Calculated properties

Within r²SCAN+rVV10, cubic ThBi (space group #221) is found to have a calculated band gap of 0.00 eV. Within hybrid DFT (HSE06), triclinic Ag$_{24}$Mg$_7$TiF$_{48}$ (space group #2) is found to have a calculated band gap of 0.00 eV.